Computed values

Task: estimate the DFT-r2SCAN result for Pd14SnSb (P4/mmm).
Answer: unscreened plasma energy of free electrons 4.21 eV, plasmonic quality −ε1/ε2 at 633 nm 0.50, sunlight absorbed by an opaque piece 32 %, daylight through a 10 nm film 25 %, width of hyperbolic range 0.00 eV and mean interband ε2 from 800 to 2500 nm 45

Q: What does r2SCAN+rVV10 give for IrBi4 (R-3m)?
A: The unscreened plasma energy of free electrons is 1.47 eV, the lowest plasmon is 15.15 eV, the sunlight absorbed by an opaque piece is 51 %, the daylight through a 10 nm film is 21 %, the width of hyperbolic range is 0.00 eV and the mean interband ε2 from 800 to 2500 nm is 20.